With LAK, we obtain for a Sb atom occupying a Sn lattice site in SnS₂ (space group I4̄2d, #122) (1 in 10) a net spin moment of the cell of 1 μB and a largest spin moment on one atom of 0.138 μB.
With r²SCAN, we obtain for a Se atom occupying a Cl lattice site in K₄HClBr₂ (space group P2/m, #10) (1 in 4) a net spin moment of the cell of 1 μB.
With LDA, we obtain for a neutral N vacancy (next to 1 Ge, 2 Y and 1 Zn) in ZnYGeN₃ (space group Cc, #9) (36-atom cell) a net spin moment of the cell of 1 μB and a largest spin moment on one atom of 0.288 μB.
With HISS, we obtain for a neutral Ag vacancy (site 1 of 2) in CrAg3S4 (space group I-42m) (32-atom cell) a net spin moment of the cell of 3 μB and a largest spin moment on one atom of 2.178 μB.